{"formula": "TiN", "case": "point defect Cd_Ti", "xc": "GGA-PBEsol", "remark": "not checked against measurements", "trace of the relaxation volume tensor [Å3]": 6.8, "slope of the defect formation energy versus biaxial strain in the (001) plane (tensile positive) [meV/%]": -205, "strain coefficient of the formation energy for uniaxial stress along [100], tension positive [meV/%]": -85}
{"formula": "complex of one oxygen vacancy and 2 chlorine atoms near the a-Al₂O₃/a-InGaZnO₄ interface", "case": "0.6 Å from interface 1 on the amorphous Al₂O₃ side", "xc": "r²SCAN", "remark": "one site in one model; shallow levels aren't counted", "lowest-formation-energy charge state with the Fermi level at the valence band edge of amorphous InGaZnO₄ [e]": 2, "equilibrium charge state at EF = EC in a-InGaZnO₄ [e]": 0.00}
{"formula": "stepped Si(001)-2x1:H surface, SB steps, no rebonding at the edge", "case": "reaction Cl(g) + H* → HCl(g) (abstraction by a radical) at a surface Si atom at a step's edge, surface supercell of 4.73 nm²", "xc": "RPBE//r²SCAN+rVV10", "remark": "not checked against measurements; other bonds change too", "E_rxn (separated products vs. separated reactants) [eV]": -1.18, "energy of the adsorbed products relative to the separated reactants, before desorption [eV]": -1.14, "E_des (product) [eV]": -0.03}
{"formula": "interstitial H in amorphous In-Ga-Zn oxide (In:Ga:Zn = 1:4:1)", "case": "mean over samples, Fermi level at the conduction band minimum, against ½H2", "xc": "r²SCAN", "remark": "a learned potential made the glass; not checked against measurements", "lowest defect formation energy over all sites, charge state +1 [eV]": -0.87, "formation energy at the most stable site in charge state -1 (hydride only at charge -1) [eV]": 0.47}
{"formula": "alpha-quartz SiO2", "sg": "P3221", "case": "As on Si's site next to a vacancy of O, charge 0, spin 1/2, about C1 symmetry, nucleus: O with 2 Si at 1.62 Å, 1.62 Å from the atom with the most spin, the lower in isotropic coupling's size of 2 such", "xc": "HSE", "isotropic ¹⁷O hyperfine constant A_iso [MHz]": -51.1, "¹⁷O dipolar hyperfine coupling T (A∥ = a_iso + 2T) [MHz]": -9.16, "¹⁷O CQ [MHz]": -5.23, "η": 0.33, "integrated spin magnetization in the atom's Voronoi volume [electrons]": 0.057, "site-projected net spin of s character (PAW sphere) [electrons]": 0.006}
{"formula": "Ir_4/WC(0001)-W (clean surface, W-terminated)", "case": "no chemical reaction with the support", "xc": "GGA-PBEsol", "remark": "the same calculation in r2SCAN+rVV10 missed its lab check; a larger cell may hold a lower, longer shape", "energy of the heaped or upright form less the flat-lying form [eV]": 3.00}
{"formula": "gas-phase reaction HfBr4 + HF → HfFBr3 + HBr", "xc": "CCSD(T)//PBE0-D3(BJ)", "ΔH_rxn at 298 K [kJ/mol]": -23.1}
{"formula": "amorphous In2O3", "case": "In atom (bonded to 5 O; 2.85 Å from the defect) at an O vacancy holding two H (charge +2; as one H on metal and a hydroxyl; the missing O was bonded to 4 In; nearest metals In at 2.0 Å, In at 2.1 Å, In at 2.7 Å, In at 2.8 Å and In at 3.8 Å)", "xc": "LAK on r²SCAN geometries", "remark": "such values missed their lab check, which had only other elements; a learned potential made the glass", "C_Q(¹¹⁵In) [MHz]": 274}
{"formula": "amorphous phase of In-Ga-Zn-O with 1:2:1 cation stoichiometry", "case": "O atom (bonded to 2 Ga and 1 Zn; 3.13 Å from the defect) at interstitial H (charge -1; as a hydroxyl; nearest metals Zn at 2.4 Å, Ga at 2.5 Å, Zn at 2.6 Å, Ga at 2.7 Å and Zn at 2.7 Å)", "xc": "r²SCAN", "remark": "such values missed their lab check; a learned potential made the glass; it may ionize in a larger cell; metals trap two of the electrons, and in HSE06 such forms are almost never as stable as charge +1", "¹⁷O NMR quadrupolar coupling parameter C_Q [MHz]": 4.97, "quadrupole asymmetry parameter η": 0.59}
{"formula": "third transition state in the aqueous cleavage of the Si-N bond of Si(NH2)3-NHSiH3 (a cluster model of silicon nitride) by HF with H3O⁺", "case": "3 further explicit waters, etchant at 1 mol/L, its parts already together, associative path; at this point: 2 H transfers", "xc": "ωB97M-V/SMD//B3LYP-D4", "Wiberg bond order between the central Si and the leaving N": 0.69, "IAO net charge q(Si) of the central atom [e]": 1.76, "IAO charge on the leaving N [e]": -1.19}
{"formula": "gaseous PdCp", "case": "name: (cyclopentadienyl)palladium", "xc": "binary-encounter-Bethe (BEB) theory on Hartree-Fock orbitals with an ωB97M-V threshold", "remark": "not checked against measurements; Hartree-Fock's electronic state may differ from DFT's; a structure keeps a stray imaginary mode", "total cross section for ionization by electron impact at 50 eV [Å²]": 16.3, "total cross section for ionization by electron impact at 70 eV [Å²]": 17.1, "total cross section for ionization by electron impact at 100 eV [Å²]": 16.7, "total cross section for ionization by electron impact at 200 eV [Å²]": 13.4, "total cross section for ionization by electron impact at 500 eV [Å²]": 8.02, "total cross section for ionization by electron impact at 1000 eV [Å²]": 4.89}
{"formula": "Mg-doped GaAs (F-43m, 6.9×10²⁰ cm⁻³, 3.12% of Ga sites substituted)", "case": "periodic dopants in charge state q = 0, undoped lattice parameters from r2SCAN, w/o SOC", "xc": "HSE06 on r²SCAN geometries", "remark": "not checked against measurements", "doped-to-undoped band velocity ratio at the Fermi surface, corrected for supercell band folding": 0.97, "spectral weight of the band crossing EF after unfolding [%]": 95, "Mg-projected weight of the band at EF [%]": 0.6, "wavefunction weight of the undoped band on the replaced atom at kF [%]": 0.9}
{"formula": "amorphous phase of In-Ga-Zn-O with 2:1:1 cation stoichiometry", "case": "O atom (bonded to 2 In and 2 Zn; 2.71 Å from the defect) at interstitial H (charge -1; as H on metal; nearest metals In at 1.8 Å, In at 2.3 Å, Zn at 2.4 Å, Zn at 3.0 Å and Zn at 3.1 Å)", "xc": "LAK on r²SCAN geometries", "remark": "such values missed their lab check; a learned potential made the glass; usually not the lowest form at this charge", "¹⁷O NMR quadrupolar coupling parameter C_Q [MHz]": 2.07}
{"formula": "reaction of the H₂PO₄⁻ anion with Si(OSiH₃)(OH)₂–OSiH₃ (model compound for SiO₂) that cleaves the Si–O linkage in water", "case": "extra explicit waters: 3, etchant: 1 M, mechanism: associative", "xc": "PBE0-D3(BJ)/SMD//B3LYP-D4", "remark": "this method missed its lab check; the change with temperature is unreliable", "common logarithm of the transition-state theory (TST) rate per bond per second in 1 molar etchant at 80 °C": 3.1, "common logarithm of the transition-state theory (TST) rate per bond per second in 1 molar etchant at 160 °C": 2.9}
{"formula": "the reaction Rh(acac)(CO)2* + O* → Rh(acac)(CO)* + CO2* on Rh(111)", "case": "acac: acetylacetonate", "xc": "r²SCAN+rVV10//rev-vdW-DF2", "remark": "the same calculation in rev-vdW-DF2 missed its lab check; the saddle is only one stage's, and another may be higher; DFT didn't follow the whole path; the slab's lower magnetic state isn't used", "energy barrier measured from the isolated adsorbed reactants [eV]": 1.29}
{"formula": "Ti₃B₄", "sg": "No. 71", "xc": "TASK", "remark": "not checked against measurements", "specific Sharvin conductance, (111) plane [×10¹⁵ S/m²]": 0.609, "average Sharvin conductance per unit area over all plane orientations [×10¹⁵ S/m²]": 0.535}